Formula	Symmetry	Case	Functional	Remark	Result
Sc₃Zn₄Si₂	P31m	Ge_Si center, 1 out of 6	HSE06	-	substitution energy -0.08 eV
Nb₄WCr₃N₄	Amm2	neutral V_Cr center (14-fold site), 24 atoms/cell	BEEF-vdW	-	density of states within about 0.4 eV of the Fermi level 0.481 states/eV per atom
SnGeIn₄Se₈	R3m	neutral V_Se center (next to 4 In), 28 atoms/cell	r2SCAN	-	density of states within about 0.4 eV of the Fermi level 0.121 states/eV per atom
Fe₃PdNi₆	P2₁/m	-	PBEsol	-	shortest distance between two atoms 2.399 Å
Cu₂ZrTe₃	C2/m	(0 0 1) surface plane, 7.1 Å thick	LDA	-	density of states within about 0.2 eV of the Fermi level 0.124 states/eV per atom
Hf₅TaRu₆	Immm	neutral V_Hf center (site 3 of 3), 24 atoms/cell	optB88-vdW	-	density of states within about 0.4 eV of the Fermi level 0.293 states/eV per atom
Hf3In5	Cmmm	-	r2SCAN	-	density 10.62 g/cm³; mean distance to the nearest neighbour 3.048 Å; lattice constant a 8.788 Å; lattice constant b 9.203 Å; lattice constant c 4.292 Å; mean distance from Hf to its 12 nearest neighbours 3.129 Å
V2Sn2S5Se3	Pm	Ga substituting for Sn (next to 3 S and 3 Se), 1 in 4	HSE06+D3(BJ)	doubtful: the cells may differ in a second way, such as a distortion that only some of them made, so their differences needn't come from the stated change	net spin moment of the cell 3.685 μB; largest spin moment on one atom 1.450 μB
Pd₂Se₃	Pbcn	(0 1 0) surface plane, 6.5 Å thick	PBEsol	-	density of states within about 0.2 eV of the Fermi level 0.683 states/eV per atom
LiSbS	P21/m	(010) surface, 10.9 Å film	PBEsol	-	work function 4.27 eV
TiPd	P4/mmm	(1 1 0) surface plane, 15.8 Å thick	HISS	-	computed band gap 0.00 eV
Ca₂RuGa₃	P6₃/mmc	(101̄0) surface plane, 9.5 Å thick	HSE06	doubtful: it includes the strain energy of another functional's geometry	surface energy 0.84 J/m²
HfPdAs	P6̄2m	(101̄0) surface plane, 17.2 Å thick	HSE06	-	computed band gap 0.00 eV
Ca₂LaTaN₄	Pmn2₁	-	r2SCANh	-	computed widest gap near the Fermi level 3.159 eV; computed gap between filled and empty levels 3.159 eV
Pb₄SnS₄Se	Cm	(0 1 0) surface plane, 4.2 Å thick	LDA	-	ionization potential 4.82 eV
H₆Cd₂SeSBr₆	P1	-	r2SCAN+D3(BJ)	doubtful: it includes the strain energy of another functional's geometry	energy of mixing from H3CdSBr3 and H3CdSeBr3 in the P1 structure 0.282 meV/atom